Calculated properties

We ran LC-ωPBE on pirquitasite (silver zinc tin sulfide) (I-4) (4 GPa) and found that its lowest zone-center optical phonon frequency (negative if imaginary) is 28.31 cm⁻¹.
When MoPd4 (R-3m) (-1.5% biaxial strain in the (0001) plane) is calculated with SevenNet-0 (machine-learned potential), the lowest zone-center optical phonon frequency (negative if imaginary) is 45.25 cm⁻¹.
We ran bond-order (force field) on gallium arsenide (+4.5% shear, axes [001] and [110]) and found that its E<sub>strained</sub> − E<sub>unstrained</sub> is 6.870 meV/atom and its shear stress is 2.151 GPa.
When Nb2CrCu (Fm-3m) is calculated with PBEsol, the E<sub>f</sub> is 0.17 eV atom⁻¹.
We ran HSE06+D3 on H<sub>2</sub>AlI<sub>5</sub> (P1) and found that its lowest zone-center optical phonon frequency (negative if imaginary) is 16.89 cm⁻¹.
We ran PBEsol on ZrAgGa<sub>2</sub> (P4/mmm) (+3% biaxial strain parallel to (001), zero out-of-plane strain) and found that its electronic DOS in a window of about ±0.2 eV centered on the Fermi energy is 0.367 states/eV per atom, its Fermi velocity averaged over the Fermi surface is 6.207 10⁵ m/s, its E<sub>strained</sub> − E<sub>unstrained</sub> is 23.19 meV/atom and its average in-plane stress (tensile positive) is 6.646 GPa.
When V<sub>2</sub>PtSi<sub>2</sub> (Immm) is calculated with HISS, the lowest zone-center optical phonon frequency (negative if imaginary) is 118.6 cm⁻¹.
We ran MACE-MPA-0 (machine-learned potential) on Na<sub>2</sub>Mg<sub>2</sub>Si<sub>2</sub>O<sub>7</sub> (P-31m) and found that its C<sub>44</sub> is 29.25 GPa, its Poisson's ratio (Voigt–Reuss–Hill average) is 0.295, its longitudinal wave velocity of the polycrystalline aggregate is 7.833 km/s, its transverse acoustic velocity v<sub>T</sub> in polycrystalline form is 4.221 km/s and its elastic-constant Debye temperature T<sub>D</sub> is 627.1 K.
We ran r2SCAN on YAuSSe (Cmm2) and found that its directionally averaged hole effective mass (harmonic mean) is 0.644 m₀.
When InBi (F-43m) is calculated with HSE06 (remark: doubtful: it includes the strain energy of another functional's geometry), the E<sub>f</sub> is -0.07 eV atom⁻¹.
When ZnN6 (C2) (-0.8% biaxial strain in the (001) plane) is calculated with PBEsol, the volume per atom is 14.0 A^3/atom.
We ran LDA on Ba<sub>2</sub>GaTaO<sub>6</sub> (P4/mmm) (remark: doubtful) and found that its conduction-band effective mass is 0.42 m₀.
We ran SevenNet-l3i5 (machine-learned potential) on SnSe2O6 (P21/c) (+2.4% biaxial strain in the (100) plane) (remark: without LO-TO splitting) and found that its highest phonon wavenumber at q = 0 (without LO–TO splitting) is 831 cm⁻¹.
When YAgGe (P6<sub>3</sub>mc) is calculated with PBEsol, the E<sub>f</sub> is -0.69 eV atom⁻¹.
We ran PBEsol on NaLiSrSiO<sub>4</sub> (I-4) and found that its mean high-frequency relative permittivity is 3.028, its directionally averaged long-wavelength refractive index is 1.740 and its linear birefringence (e-ray index minus o-ray index) is 0.029.
When Zn3CdS4 (P-43m) is calculated with PBEsol, the lowest zone-center optical phonon frequency (negative if imaginary) is 69.08 cm⁻¹, the mean high-frequency relative permittivity is 6.188, the directionally averaged long-wavelength refractive index is 2.488 and the linear birefringence (e-ray index minus o-ray index) is 0.000.
We ran LDA on MgSc<sub>2</sub>Te<sub>4</sub> (R-3m) and found that its theoretical band gap E<sub>g</sub> is 0.84 eV.
We ran LDA on Cu<sub>2</sub>GaBSe<sub>4</sub> (I-4) and found that its volume per atom is 18.5 A^3/atom.
When ordered Cd<sub>0.6</sub>Zn<sub>0.4</sub>Se<sub>0.4</sub>Te<sub>0.6</sub> (Imm2) (-1% isotropic strain within the (010) plane) is calculated with r2SCAN (remark: without LO-TO splitting), the highest phonon wavenumber at q = 0 (without LO–TO splitting) is 197 cm⁻¹.
We ran LDA (VWN) on cubic ReO3 (Pm-3m) (+1.5% uniaxial strain along [111]) and found that its theoretical band gap E<sub>g</sub> is 0.00 eV. Experiment gives unstrained ReO3 (Pm-3m) a band gap of 0 eV (metallic, no gap).
We ran r2SCAN on Ti<sub>3</sub>NiPd<sub>2</sub>Ge<sub>3</sub> (Amm2) (+4.5% axial strain along [100] at fixed cross-section) (remark: without LO-TO splitting) and found that its highest phonon wavenumber at q = 0 (without LO–TO splitting) is 261 cm⁻¹.
We ran evGW0@r²SCAN on ordered Mg<sub>0.25</sub>Cd<sub>0.75</sub>Se<sub>0.75</sub>Te<sub>0.25</sub> (P3m1) and found that its theoretical minimum direct energy gap is 1.433 eV.
When iodine monobromide (P2<sub>1</sub>/c) (1 GPa) is calculated with r²SCAN+D3(BJ) (remark: doubtful: it relaxed to a cell whose proportions differ from the given one's by over 8%), the volume per atom is 34.9 A^3/atom.
We ran mBEEF on zinc-blende GaBi (F-43m) and found that its volume per atom is 31.9 A^3/atom.
We ran HSE06 on ordered Ge<sub>0.5</sub>SiSn<sub>0.5</sub>C (P3m1) and found that its theoretical band gap E<sub>g</sub> is 0.00 eV.
We ran LDA on AuSbAs (P3m1) and found that its electronic DOS in a window of about ±0.2 eV centered on the Fermi energy is 0.481 states/eV per atom and its Fermi velocity averaged over the Fermi surface is 9.320 10⁵ m/s.
We ran r2SCAN on cubic titanium disulfide and found that its longitudinal wave velocity of the polycrystalline aggregate is 5.630 km/s, its transverse acoustic velocity v<sub>T</sub> in polycrystalline form is 3.295 km/s and its elastic-constant Debye temperature T<sub>D</sub> is 403.0 K. When TiS2 (P-3m1) is measured, the Debye temperature is 234 K (powder, calorimetric, from T^3 term, counting one atom per formula unit, low-temperature heat capacity).
We ran HSE06 on Mn<sub>3</sub>HgS<sub>3</sub>Te (Pmm2) (remark: not the ground state) and found that its theoretical band gap E<sub>g</sub> is 1.14 eV.
We ran PET-MAD-S 1.6 (machine-learned potential) on Li<sub>2</sub>RaSiS<sub>4</sub> (I-42m) and found that its modulus of rigidity (Hill average) is 15.71 GPa, its Young's modulus E in the Hill approximation is 42.18 GPa, its C<sub>11</sub> is 66.69 GPa, its C<sub>12</sub> is 35.80 GPa, its C<sub>13</sub> is 33.20 GPa and its C<sub>33</sub> is 63.04 GPa.
We ran PET-OMat-S (machine-learned potential) on Rh<sub>3</sub>Zn<sub>2</sub>Sb (P-3m1) (+3% [11-20] uniaxial strain) (remark: without LO-TO splitting) and found that its highest phonon wavenumber at q = 0 (without LO–TO splitting) is 196 cm⁻¹.
We ran HSE12s on TaW (P4/nmm) and found that its theoretical band gap E<sub>g</sub> is 0.00 eV.
When Ga<sub>5</sub>N<sub>2</sub>As<sub>3</sub> (R3m) is calculated with PET-MAD-S 1.6 (machine-learned potential), the lowest zone-center optical phonon frequency (negative if imaginary) is 49.94 cm⁻¹.